amorphous-phase InGaZnO4, O atom (bonded to 2 In and 1 Ga; 3.77 Å from the defect) (the higher in shift of 2 such) at interstitial H (charge +1; as a hydroxyl; nearest metals Ga at 2.3 Å, In at 2.7 Å, In at 2.8 Å, Ga at 2.8 Å and In at 3.0 Å) by r2SCAN (remark: not checked against measurements; a learned potential made the glass; without the cell's charged background, about 0.2 eV higher per unit of positive charge; with the core hole its sign may differ) => initial-state contribution to the O 1s binding energy shift from the average over O atoms in the defect-free film 0.38 eV, initial-state O 1s core-level binding energy shift relative to the same atom in the defect-free structure 0.19 eV